Calculated properties

Compound  Symmetry  System  Method  Result
NbGaSb  P4/nmm, #129  (100) facet  r2SCAN meta-GGA  adsorption energy of whole CH4 in r2SCAN -0.30 eV
FeIr$_2$  Immm, #71  -  r2SCAN meta-GGA  magnetic moment 0.9 μB/atom
Ta$_2$Co$_5$Ir  P4/mmm, #123  -  r2SCAN meta-GGA  magnetic moment 0.5 μB/atom
Ni$_2$IrPt$_2$AgAu  Cmmm, #65  -  r2SCAN+rVV10  largest atomic moment 0.81 μB; magnetisation 0.00 T; size of the spin polarisation at Fermi level 0.00 %; lead of parallel spins over the best other order -44 meV per magnetic atom
stannite Cu$_2$HgSiTe$_4$  -  (001) facet  r2SCAN meta-GGA  surface energy 0.3 J/m2
Ag3VS4  I-42m  -  r2SCANh  formation energy -0.5 eV/atom
V$_2$PtC  P6$_3$/mmc, #194  -  r2SCAN meta-GGA  formation energy -0.6 eV/atom
NiV$_2$F$_{12}$  R$\bar{3}$, #148  -  r2SCAN+U+rVV10  density 3.65 g/cm³; energy above competing phases -20 meV/atom
Fe$_5$Ge  P$\bar{3}$m1, #164  -  r2SCAN meta-GGA  density 8.14 g/cm³; energy above competing phases 7 meV/atom; cohesive energy 4.59 eV/atom; states at Fermi level 0.59 per eV per atom
Nd$_2$CoNiSi$_2$  P$\bar{4}$m2, #115  -  r2SCAN+rVV10  bulk modulus 81 GPa
Cs$_3$In(O$_2$)$_3$  R32, #155  (0001) facet  r2SCAN meta-GGA  surface energy 0.2 J/m2
ordered Ga$_{0.5}$Al$_{0.5}$N  Pmc2$_1$, #26  -  derived from a search for surface states (r2SCAN)  share of the crystal's semilocal gap that the face keeps 79 %
Ti16Ru15Cu  Fm-3m  (331) surface  r2SCAN meta-GGA  surface energy 2.9 J/m2
Ti$_{10}$Si$_5$Te$_2$  Ccce, #68  -  r2SCAN meta-GGA  shear modulus 78 GPa; Young's modulus 194 GPa
YBiO$_4$  P42$_1$2, #90  -  HSE06+D3  volume 13 Å³/atom
K$_2$Ba$_2$ZrTiTa$_2$O$_{12}$  R$\bar{3}$m, #166  -  r2SCAN meta-GGA  shear modulus 112 GPa; Young's modulus 278 GPa
Sc$_2$WO$_6$  P2/c, #13  -  r2SCAN meta-GGA  electronic permittivity 5.16; lowest optical vibration at Γ 83 cm⁻¹; highest vibration at Γ, with the longitudinal shift 872 cm⁻¹
TlVO2F2  Cmcm  -  r2SCAN+rVV10  calculated band gap 3.4 eV
MgZnGaS$_3$Cl  Pm, #6  -  HSE06 hybrid DFT  calculated least direct gap 2.40 eV; density 3.13 g/cm³; energy above competing phases 42 meV/atom
RaSnO3  P63/mmc  -  r2SCAN+rVV10  surface energy of the lowest termination of (001) 1.13 J/m²
HfTi3Si4  Pm  (210) surface, slab: large  BEEF-vdW, on RPBE's structures  adsorption energy of H by BEEF-vdW -0.10 eV
Rb$_8$H$_3$S  R$\bar{3}$m, #166  -  r2SCAN+rVV10  barrier to sliding 0.24 meV/Å²; barrier to sliding, at the harder gap if there are two 0.24 meV/Å²
Zr$_6$Hg$_6$C$_5$  P$\bar{3}$m1, #164  -  r2SCAN meta-GGA  volume 17 Å³/atom
PbNi$_2$V$_2$O$_8$ (lead nickel vanadate)  R$\bar{3}$, #148  -  r2SCAN+U  largest atomic moment 1.68 μB; magnetisation 0.00 T; lead of parallel spins over the best other order -25 meV per magnetic atom
Ag$_2$BiCu$_4$O$_8$  P2/m, #10  (100) facet  r2SCAN meta-GGA  adsorption energy of O by r2SCAN 2.91 eV; adsorption energy of OOH by r2SCAN 4.41 eV; adsorption energy of O less that of OOH by r2SCAN -1.50 eV
NiGe$_2$ (nickel digermanide)  Cmce, #64  (110) facet, spin-restricted  r2SCAN meta-GGA  surface energy 0.8 J/m2
SrB$_{12}$O$_{19}$  Pmn2$_1$, #31  -  r2SCAN meta-GGA  bulk modulus 165 GPa
Fe4Co  I4/mmm  (110) surface  r2SCAN meta-GGA  surface energy 2.6 J/m2
Sr$_4$AcAsSe$_4$  I4/m, #87  -  r2SCAN+rVV10  volume 31 Å³/atom
Hf2ZrC3  P-3m1  -  r2SCAN meta-GGA  bulk modulus 240 GPa
NaNd3SiS7  P63  (10-10) surface  r2SCAN meta-GGA  surface energy 0.7 J/m2
Zr8O8TeSe3S4  P4mm  -  r2SCAN+rVV10  shear modulus 51 GPa; Young's modulus 125 GPa